{"formula": "Pb2MgSSe2", "sg": "Imm2", "case": "+1.5% uniaxial strain along [100]", "xc": "optB88-vdW", "energy relative to the unstrained cell [meV/atom]": 1.290, "uniaxial stress, positive in tension [GPa]": 1.040}